Relaxed structures from a DFT study of interstitial C at the C core of the Frank partial of vacancy type in SiC (P63mc)

They can include metastable forms and reference structures, such as a clean host or a free molecule. Learned potentials proposed many of the starting structures, and made any amorphous part.

The defect in the dipole's cell (C361Si360, charge +1, net moment 1 μB), relaxed in r2SCAN:
721
Lattice="15.9459 -19.0004 0.0069 16.0182 19.0004 0.1043 0 0 12.3107" pbc="T T T"
Si 17.688 -13.526 0.034
C 17.71 -11.612 0.044
Si 15.935 -10.961 0.028
C 15.941 -9.07 0.035
C 14.216 -6.503 0.032
C 10.76 -3.786 0.03
C 3.529 2.293 0.023
Si 21.254 -10.847 0.07
C 21.255 -8.968 0.065
Si 19.475 -8.413 0.057
Si 24.803 -8.029 0.071
C 19.491 -6.531 0.067
Si 15.997 -5.931 0.054
Si 21.246 -5.852 0.074
C 16.052 -4.062 0.078
C 21.264 -3.989 0.089
Si 12.583 -3.368 0.062
Si 17.811 -3.433 0.092
C 17.884 -1.561 0.126
C 12.701 -1.533 0.124
Si 10.987 -0.908 0.14
Si 16.145 -0.938 0.122
Si 21.362 -0.908 0.14
C 16.106 0.927 0.148
Si 14.364 1.539 0.14
C 8.92 2.882 0.11
Si 5.304 3.077 0.07
C 14.271 3.399 0.123
C 19.476 3.423 0.139
Si 10.685 3.738 0.116
Si 21.233 3.989 0.138
Si 16.013 4.053 0.125
C 5.329 4.988 0.075
C 10.665 5.6 0.1
Si 7.093 5.789 0.088
C 21.261 5.849 0.104
C 15.994 5.927 0.109
Si 12.44 6.37 0.103
Si 17.757 6.572 0.107
C 7.118 7.684 0.077
C 12.462 8.25 0.091
C 17.763 8.466 0.09
Si 10.657 8.687 0.085
Si 15.987 9.08 0.089
C 10.666 10.567 0.07
C 10.86 0.876 0.154
Si 8.914 1.002 0.233
Si 19.529 1.554 0.197
C 21.265 0.919 0.286
C 8.061 -3.429 1.399
Si 6.207 0.427 1.404
C 25.254 0.464 1.357
C 16.749 -16.735 1.536
C 13.219 -14.04 1.526
Si 15.014 -13.482 1.547
C 9.724 -11.116 1.522
Si 13.282 -10.834 1.546
C 7.948 -8.413 1.499
Si 11.528 -8.183 1.534
C 11.551 -6.309 1.54
C 6.185 -5.689 1.49
Si 8.008 -5.305 1.459
C 2.657 -2.88 1.481
Si 4.495 -2.272 1.474
Si 24.231 -1.101 1.542
C 4.439 -0.308 1.516
Si 0.751 0.34 1.508
Si 27.176 0.531 1.503
C 18.59 -14.163 1.578
Si 20.366 -13.441 1.612
C 15.037 -11.568 1.562
C 20.385 -11.534 1.611
Si 18.594 -10.964 1.589
C 18.599 -9.073 1.591
C 13.276 -8.947 1.553
C 23.928 -8.734 1.611
Si 16.833 -8.448 1.579
Si 22.123 -8.285 1.607
C 16.858 -6.563 1.591
C 22.128 -6.421 1.612
Si 13.364 -5.856 1.569
Si 18.622 -5.927 1.607
Si 23.875 -5.7 1.605
C 18.661 -4.057 1.627
C 13.431 -4.006 1.597
C 23.853 -3.882 1.601
Si 15.207 -3.426 1.618
Si 20.408 -3.396 1.634
Si 9.873 -3.099 1.567
Si 25.506 -2.97 1.599
C 29.117 -2.931 1.585
C 30.873 -0.3 1.59
C 6.257 2.412 1.601
C 27.35 2.518 1.586
Si 2.614 2.918 1.556
Si 29.168 3.027 1.61
Si 7.989 3.338 1.643
Si 23.862 3.795 1.581
C 8.005 5.239 1.635
C 23.919 5.639 1.594
C 13.351 5.829 1.644
C 18.626 5.932 1.649
Si 25.741 5.991 1.612
Si 9.761 6.103 1.638
Si 15.11 6.532 1.644
Si 20.402 6.506 1.64
C 9.792 7.985 1.627
Si 7.979 8.392 1.617
C 15.117 8.421 1.63
C 20.411 8.389 1.623
Si 23.987 8.702 1.61
Si 13.325 8.941 1.627
Si 18.652 9.08 1.625
C 13.323 10.842 1.612
C 18.648 10.983 1.612
Si 11.515 11.302 1.607
Si 22.207 11.398 1.608
Si 16.865 11.64 1.611
C 11.505 13.217 1.597
C 16.859 13.566 1.598
Si 13.227 14.091 1.593
Si 18.659 14.188 1.598
Si 14.975 16.76 1.586
C 15.292 -1.559 1.653
C 20.497 -1.537 1.671
C 9.983 -1.259 1.712
Si 13.565 -0.933 1.654
Si 18.739 -0.933 1.669
C 13.515 0.912 1.664
C 18.684 0.931 1.722
Si 11.752 1.475 1.663
Si 16.945 1.562 1.688
C 11.639 3.296 1.651
C 16.877 3.438 1.666
C 22.076 3.36 1.682
Si 13.381 3.975 1.655
Si 18.625 4.056 1.672
C 8.766 -0.248 1.939
Si 22.156 1.516 1.865
C 7.422 -0.717 2.317
Si 24.467 1.274 2.84
Si 7.225 -2.573 2.872
C 14.021 -16.689 3.046
Si 8.86 -7.894 3.038
C 8.868 -6.009 3.009
Si 5.335 -4.952 3.027
C 5.377 -2.989 3.006
C 1.697 -0.306 3.045
Si 15.845 -16.085 3.072
C 15.894 -14.162 3.089
Si 17.687 -13.53 3.112
Si 12.367 -13.305 3.065
C 17.708 -11.616 3.122
C 12.378 -11.396 3.08
Si 15.934 -10.962 3.106
Si 21.257 -10.851 3.149
Si 10.632 -10.593 3.064
C 15.942 -9.071 3.112
C 21.257 -8.971 3.143
C 10.61 -8.709 3.067
Si 14.187 -8.378 3.097
Si 19.477 -8.415 3.134
Si 24.804 -8.031 3.149
C 14.219 -6.503 3.107
C 19.492 -6.532 3.144
C 24.809 -6.161 3.144
Si 15.999 -5.932 3.13
Si 10.696 -5.627 3.073
Si 26.531 -5.263 3.142
C 10.762 -3.768 3.099
Si 12.591 -3.37 3.136
Si 23 -3.308 3.137
C 26.501 -3.334 3.137
Si 28.163 -2.331 3.119
C 23.16 -1.413 3.111
C 28.051 -0.27 3.068
Si 3.517 0.343 3.055
Si 29.943 0.359 3.119
C 3.543 2.276 3.095
Si 5.332 3 3.119
C 24.681 3.09 3.102
Si 26.527 3.319 3.13
C 5.346 4.933 3.141
Si 23.061 6.319 3.142
C 23.068 8.191 3.147
C 10.667 10.565 3.149
Si 14.18 11.555 3.148
C 14.159 13.498 3.135
C 19.547 13.516 3.139
Si 15.942 14.194 3.136
C 15.916 16.125 3.126
Si 17.74 16.764 3.13
Si 21.247 -5.852 3.152
C 16.054 -4.063 3.153
C 21.264 -3.989 3.166
Si 17.813 -3.434 3.168
C 17.885 -1.561 3.2
C 12.733 -1.541 3.195
Si 11.035 -0.913 3.21
Si 16.146 -0.938 3.193
Si 21.363 -0.908 3.217
C 11.04 0.884 3.246
C 16.103 0.928 3.217
Si 14.361 1.54 3.205
C 8.951 2.842 3.19
C 14.268 3.4 3.197
C 19.475 3.423 3.216
Si 10.714 3.735 3.192
Si 21.232 3.989 3.216
Si 16.012 4.053 3.2
C 26.588 5.238 3.15
C 10.671 5.594 3.179
Si 7.096 5.772 3.166
C 21.261 5.848 3.182
C 15.994 5.927 3.186
Si 12.445 6.37 3.181
Si 17.757 6.572 3.184
C 7.119 7.673 3.157
C 12.463 8.249 3.169
C 17.763 8.466 3.168
Si 10.657 8.684 3.163
Si 21.317 8.949 3.159
Si 15.988 9.08 3.166
C 21.308 10.841 3.15
C 15.979 10.986 3.153
Si 19.546 11.59 3.15
Si 9.247 1.004 3.34
Si 19.528 1.554 3.273
C 21.264 0.92 3.363
C 8.058 -3.397 4.44
C 25.252 0.464 4.434
Si 8.009 -5.282 4.524
C 16.757 -16.738 4.612
C 13.218 -14.04 4.604
Si 15.012 -13.482 4.624
C 15.035 -11.567 4.639
C 9.723 -11.117 4.6
Si 13.281 -10.834 4.623
C 13.276 -8.946 4.629
C 7.948 -8.414 4.577
Si 11.528 -8.181 4.609
C 11.553 -6.305 4.611
Si 13.367 -5.857 4.645
C 6.189 -5.682 4.568
Si 9.875 -3.08 4.625
C 2.65 -2.883 4.564
Si 4.483 -2.293 4.555
Si 24.23 -1.1 4.62
C 4.45 -0.321 4.599
Si 0.77 0.338 4.583
Si 6.183 0.404 4.609
Si 27.175 0.531 4.579
Si 2.625 2.91 4.63
C 18.594 -14.171 4.652
Si 20.376 -13.468 4.677
C 20.389 -11.552 4.681
Si 18.597 -10.97 4.664
C 18.602 -9.078 4.668
C 23.93 -8.737 4.688
Si 16.835 -8.45 4.656
Si 22.125 -8.285 4.683
C 16.86 -6.564 4.668
C 22.129 -6.421 4.689
Si 18.623 -5.927 4.684
Si 23.876 -5.7 4.683
C 18.662 -4.057 4.703
C 13.437 -4.009 4.671
C 23.853 -3.881 4.678
Si 15.214 -3.428 4.693
Si 20.409 -3.396 4.711
Si 25.506 -2.969 4.677
C 29.119 -2.93 4.663
C 15.307 -1.563 4.73
C 20.498 -1.537 4.748
Si 13.586 -0.935 4.731
Si 18.741 -0.933 4.745
C 30.884 -0.3 4.665
C 6.293 2.352 4.659
C 27.349 2.518 4.663
Si 29.167 3.027 4.687
Si 8.018 3.311 4.724
C 11.655 3.302 4.739
C 16.875 3.437 4.743
Si 23.861 3.795 4.659
Si 13.392 3.981 4.737
Si 18.624 4.056 4.75
C 8.011 5.215 4.709
C 23.918 5.638 4.671
C 13.356 5.833 4.723
C 18.625 5.932 4.727
Si 25.74 5.99 4.69
Si 9.766 6.095 4.716
Si 15.113 6.534 4.723
Si 20.402 6.506 4.718
C 9.793 7.978 4.704
Si 7.98 8.387 4.694
C 15.118 8.422 4.709
C 20.411 8.389 4.701
Si 23.987 8.701 4.688
Si 13.326 8.941 4.705
Si 18.652 9.08 4.704
C 13.323 10.842 4.69
C 18.648 10.983 4.693
Si 11.516 11.302 4.685
Si 22.21 11.403 4.687
Si 16.865 11.639 4.69
C 11.505 13.217 4.675
C 16.857 13.565 4.678
Si 13.227 14.091 4.671
Si 18.657 14.185 4.677
Si 14.979 16.761 4.664
C 10.043 -1.241 4.764
C 13.564 0.91 4.757
C 18.682 0.93 4.798
Si 11.829 1.488 4.773
Si 16.943 1.561 4.763
C 22.075 3.359 4.76
C 8.851 -0.193 4.902
Si 22.154 1.516 4.943
C 7.507 -0.698 5.189
Si 7.253 -2.545 5.914
Si 24.467 1.273 5.918
C 14.02 -16.688 6.12
Si 15.844 -16.084 6.144
Si 12.367 -13.305 6.142
Si 10.632 -10.593 6.141
C 10.61 -8.71 6.141
Si 8.861 -7.892 6.111
C 8.87 -6.004 6.077
Si 10.698 -5.624 6.142
Si 5.345 -4.94 6.106
C 5.395 -2.964 6.083
C 1.708 -0.305 6.126
C 28.051 -0.27 6.143
C 15.893 -14.161 6.162
Si 17.685 -13.529 6.183
C 17.707 -11.615 6.195
C 12.378 -11.396 6.158
Si 15.934 -10.962 6.181
Si 21.258 -10.851 6.216
C 15.943 -9.071 6.189
C 21.259 -8.971 6.217
Si 14.189 -8.379 6.173
Si 19.478 -8.415 6.211
Si 24.805 -8.03 6.225
C 14.221 -6.505 6.183
C 19.492 -6.532 6.222
C 24.809 -6.161 6.221
Si 16.001 -5.933 6.206
Si 21.246 -5.852 6.229
Si 26.531 -5.262 6.22
C 16.058 -4.064 6.229
C 21.263 -3.989 6.244
C 10.767 -3.764 6.162
Si 12.599 -3.372 6.208
Si 17.816 -3.434 6.245
Si 23 -3.308 6.215
C 26.501 -3.334 6.214
Si 28.163 -2.331 6.196
C 23.158 -1.413 6.189
Si 3.538 0.348 6.168
Si 29.943 0.359 6.192
C 3.554 2.275 6.173
Si 5.35 2.973 6.216
C 24.681 3.09 6.179
Si 26.527 3.319 6.207
C 5.352 4.918 6.207
C 26.588 5.238 6.228
Si 7.101 5.761 6.241
Si 23.06 6.319 6.22
C 7.12 7.666 6.232
C 12.463 8.248 6.246
C 23.067 8.19 6.225
C 17.763 8.466 6.247
Si 10.657 8.683 6.241
Si 21.317 8.95 6.236
Si 15.988 9.08 6.245
C 10.667 10.564 6.225
C 21.309 10.843 6.228
C 15.979 10.986 6.231
Si 14.18 11.555 6.226
Si 19.549 11.594 6.228
C 14.159 13.498 6.213
C 19.554 13.524 6.217
Si 15.942 14.195 6.215
C 15.916 16.127 6.206
Si 17.741 16.765 6.213
C 17.893 -1.563 6.278
C 12.753 -1.544 6.269
Si 11.06 -0.913 6.279
Si 16.158 -0.939 6.271
Si 21.361 -0.908 6.295
C 11.055 0.883 6.322
C 16.119 0.926 6.302
Si 14.384 1.541 6.296
C 8.95 2.828 6.279
C 14.273 3.401 6.28
C 19.474 3.422 6.294
Si 10.716 3.731 6.278
Si 21.231 3.988 6.294
Si 16.015 4.054 6.281
C 10.671 5.59 6.26
C 21.26 5.848 6.26
C 15.995 5.927 6.265
Si 12.446 6.369 6.26
Si 17.758 6.572 6.263
C 21.262 0.919 6.441
Si 9.251 0.985 6.402
Si 19.524 1.553 6.352
C 8.075 -3.405 7.496
C 25.254 0.464 7.512
C 6.193 -5.679 7.645
Si 8.016 -5.289 7.592
C 2.656 -2.876 7.644
Si 4.494 -2.266 7.642
C 16.751 -16.735 7.683
C 18.59 -14.161 7.721
C 13.219 -14.04 7.681
Si 15.014 -13.482 7.701
Si 20.363 -13.436 7.731
C 15.037 -11.568 7.716
C 20.383 -11.531 7.742
C 9.724 -11.116 7.677
Si 18.592 -10.962 7.736
Si 13.282 -10.834 7.701
C 18.599 -9.072 7.745
C 13.278 -8.948 7.707
C 7.949 -8.414 7.651
Si 16.832 -8.447 7.734
Si 11.53 -8.185 7.682
C 16.857 -6.562 7.747
C 11.557 -6.313 7.679
Si 13.369 -5.861 7.719
C 13.443 -4.014 7.743
Si 9.891 -3.093 7.693
C 29.117 -2.931 7.741
Si 24.231 -1.1 7.697
C 4.443 -0.304 7.724
C 30.875 -0.3 7.737
Si 0.752 0.341 7.654
Si 27.176 0.531 7.656
C 27.35 2.518 7.74
Si 2.615 2.92 7.701
Si 23.861 3.795 7.737
C 23.919 5.639 7.749
Si 13.227 14.091 7.749
Si 14.976 16.761 7.741
C 23.929 -8.734 7.763
Si 22.124 -8.286 7.76
C 22.128 -6.422 7.767
Si 18.621 -5.927 7.762
Si 23.875 -5.7 7.76
C 18.661 -4.056 7.783
C 23.853 -3.882 7.756
Si 15.218 -3.429 7.769
Si 20.408 -3.396 7.79
Si 25.506 -2.97 7.754
C 15.321 -1.565 7.804
C 20.497 -1.537 7.828
C 10.06 -1.256 7.82
Si 13.605 -0.937 7.803
Si 18.739 -0.934 7.827
C 13.565 0.908 7.838
C 6.279 2.416 7.773
Si 29.169 3.027 7.763
Si 8.005 3.311 7.813
C 11.651 3.296 7.825
C 16.876 3.436 7.824
C 22.075 3.359 7.838
Si 13.39 3.979 7.819
Si 18.624 4.055 7.829
C 8.013 5.218 7.79
C 13.354 5.83 7.802
C 18.626 5.932 7.805
Si 25.74 5.99 7.767
Si 9.764 6.096 7.795
Si 15.113 6.533 7.801
Si 20.402 6.506 7.796
C 9.792 7.979 7.781
Si 7.98 8.392 7.767
C 15.118 8.421 7.787
C 20.411 8.389 7.779
Si 23.987 8.701 7.764
Si 13.325 8.94 7.783
Si 18.652 9.081 7.782
C 13.323 10.841 7.768
C 18.649 10.985 7.77
Si 11.515 11.302 7.762
Si 22.211 11.404 7.764
Si 16.866 11.641 7.768
C 11.505 13.217 7.752
C 16.86 13.567 7.756
Si 18.661 14.191 7.755
C 8.851 -0.222 7.931
C 18.683 0.929 7.881
Si 11.826 1.482 7.857
Si 16.945 1.56 7.85
Si 22.155 1.516 8.02
C 7.504 -0.755 8.174
Si 6.128 0.499 8.228
Si 7.269 -2.574 8.967
Si 24.468 1.273 8.995
C 8.873 -6.014 9.149
C 14.021 -16.688 9.198
Si 15.845 -16.083 9.223
C 15.896 -14.16 9.241
Si 12.369 -13.305 9.22
C 12.38 -11.396 9.236
Si 10.634 -10.593 9.219
C 10.613 -8.709 9.219
Si 8.862 -7.897 9.187
Si 10.704 -5.645 9.211
Si 5.347 -4.939 9.184
C 10.784 -3.797 9.221
C 5.406 -2.962 9.161
C 1.657 -0.303 9.2
C 28.051 -0.27 9.221
Si 3.453 0.347 9.232
C 3.528 2.299 9.242
Si 17.689 -13.525 9.261
C 17.71 -11.612 9.273
Si 15.935 -10.961 9.259
Si 21.253 -10.847 9.293
C 15.941 -9.07 9.267
C 21.254 -8.968 9.295
Si 14.187 -8.378 9.253
Si 19.475 -8.413 9.289
Si 24.804 -8.03 9.303
C 14.216 -6.503 9.264
C 19.49 -6.53 9.3
C 24.808 -6.161 9.299
Si 15.998 -5.931 9.287
Si 21.245 -5.852 9.307
Si 26.53 -5.263 9.297
C 16.052 -4.062 9.312
C 21.263 -3.989 9.322
Si 12.609 -3.382 9.28
Si 17.812 -3.434 9.326
Si 23 -3.308 9.293
C 26.5 -3.334 9.292
Si 28.162 -2.331 9.274
C 12.78 -1.556 9.333
C 23.159 -1.413 9.267
Si 11.099 -0.935 9.32
Si 29.941 0.36 9.27
Si 5.294 3.122 9.26
C 24.681 3.09 9.257
Si 26.528 3.319 9.285
C 5.321 5.013 9.265
C 26.589 5.238 9.306
C 10.665 5.587 9.338
Si 7.093 5.794 9.308
C 21.261 5.848 9.337
C 15.994 5.926 9.343
Si 23.061 6.319 9.298
Si 12.443 6.367 9.338
Si 17.757 6.572 9.341
C 7.118 7.686 9.303
C 12.462 8.247 9.324
C 23.068 8.191 9.302
C 17.763 8.467 9.324
Si 10.657 8.686 9.317
Si 21.317 8.95 9.313
Si 15.988 9.08 9.323
C 10.666 10.567 9.302
C 21.31 10.843 9.304
C 15.98 10.987 9.309
Si 14.18 11.555 9.304
Si 19.55 11.595 9.306
C 14.159 13.498 9.29
C 19.556 13.526 9.294
Si 15.942 14.195 9.292
C 15.914 16.125 9.283
Si 17.736 16.767 9.289
C 17.886 -1.562 9.361
Si 16.147 -0.94 9.358
Si 21.362 -0.909 9.374
C 11.038 0.861 9.396
C 16.107 0.926 9.388
Si 14.366 1.538 9.386
Si 19.528 1.553 9.431
C 8.931 2.808 9.371
C 14.27 3.398 9.361
C 19.476 3.422 9.372
Si 10.706 3.724 9.363
Si 21.233 3.988 9.372
Si 16.013 4.052 9.36
Si 9.237 0.942 9.48
C 21.265 0.919 9.52
C 8.091 -3.428 10.574
C 25.254 0.464 10.589
Si 6.003 0.752 10.645
C 7.95 -8.413 10.729
C 6.193 -5.686 10.721
Si 8.016 -5.303 10.665
C 2.662 -2.87 10.72
Si 4.503 -2.247 10.715
Si 0.742 0.342 10.741
Si 27.176 0.531 10.735
C 16.748 -16.733 10.766
C 18.591 -14.158 10.806
C 13.22 -14.04 10.759
Si 15.016 -13.482 10.779
Si 20.365 -13.431 10.832
C 15.038 -11.567 10.794
C 20.385 -11.528 10.835
C 9.725 -11.115 10.755
Si 18.593 -10.961 10.819
Si 13.282 -10.834 10.779
C 18.598 -9.071 10.823
C 13.276 -8.947 10.786
C 23.928 -8.731 10.842
Si 16.832 -8.446 10.812
Si 22.122 -8.285 10.838
Si 11.528 -8.183 10.765
C 16.856 -6.562 10.825
C 22.127 -6.421 10.845
C 11.55 -6.307 10.768
Si 13.363 -5.857 10.804
Si 18.621 -5.926 10.84
Si 23.875 -5.7 10.838
C 13.431 -4.007 10.834
C 23.853 -3.882 10.833
Si 9.923 -3.169 10.76
Si 25.506 -2.97 10.832
C 29.116 -2.931 10.818
C 10.145 -1.358 10.836
Si 24.231 -1.1 10.775
C 4.37 -0.276 10.771
C 30.869 -0.3 10.821
C 27.351 2.518 10.818
C 6.172 2.631 10.807
Si 2.614 2.925 10.787
Si 29.169 3.027 10.842
Si 23.862 3.795 10.814
C 23.919 5.639 10.827
Si 25.741 5.991 10.845
Si 7.978 8.396 10.846
Si 23.988 8.702 10.842
C 13.322 10.841 10.845
C 18.649 10.985 10.847
Si 11.515 11.302 10.84
Si 22.21 11.4 10.841
Si 16.866 11.641 10.845
C 11.504 13.218 10.83
C 16.861 13.569 10.833
Si 13.226 14.091 10.826
Si 18.663 14.195 10.831
Si 14.974 16.76 10.819
C 18.66 -4.056 10.861
Si 15.208 -3.427 10.853
Si 20.408 -3.396 10.868
C 15.295 -1.561 10.894
C 20.497 -1.537 10.906
Si 13.568 -0.937 10.899
Si 18.739 -0.933 10.905
C 8.942 -0.509 10.91
C 13.523 0.908 10.927
Si 16.946 1.561 10.927
C 11.643 3.291 10.902
Si 7.969 3.367 10.879
C 16.878 3.437 10.901
C 22.076 3.36 10.916
Si 13.382 3.975 10.896
Si 18.625 4.056 10.906
C 8.003 5.257 10.854
C 13.351 5.828 10.879
C 18.626 5.932 10.883
Si 9.759 6.108 10.87
Si 15.11 6.532 10.879
Si 20.402 6.506 10.873
C 9.792 7.988 10.857
C 15.117 8.42 10.864
C 20.411 8.389 10.856
Si 13.325 8.94 10.86
Si 18.652 9.081 10.859
C 18.684 0.93 10.958
Si 11.763 1.47 10.954
Si 22.156 1.516 11.098
C 7.831 -0.873 11.661
Si 7.329 -2.678 12.115
C 7.095 0.33 12.076
Si 24.468 1.274 12.073
C 8.864 -6.007 12.238
C 5.427 -2.958 12.233
C 14.02 -16.688 12.278
Si 15.843 -16.083 12.304
C 15.896 -14.16 12.321
Si 12.369 -13.305 12.298
C 12.379 -11.396 12.313
Si 10.633 -10.593 12.297
C 10.611 -8.708 12.299
Si 14.186 -8.378 12.331
Si 8.86 -7.894 12.269
Si 10.695 -5.639 12.311
Si 5.348 -4.945 12.257
C 23.16 -1.413 12.345
C 1.669 -0.302 12.285
C 28.049 -0.27 12.301
Si 3.48 0.35 12.31
C 24.682 3.09 12.335
C 24.808 -6.16 12.377
Si 26.53 -5.263 12.375
Si 23 -3.308 12.371
C 26.501 -3.335 12.37
Si 28.162 -2.331 12.352
Si 29.939 0.359 12.352
Si 26.528 3.319 12.363
C 26.589 5.238 12.383
Si 23.061 6.32 12.375
C 23.069 8.191 12.38
Si 21.317 8.949 12.391
C 21.309 10.84 12.381
C 15.979 10.986 12.385
Si 14.179 11.555 12.381
Si 19.55 11.594 12.383
C 14.158 13.498 12.367
C 19.556 13.526 12.371
Si 15.941 14.195 12.369
C 15.914 16.126 12.359
Si 17.736 16.769 12.365
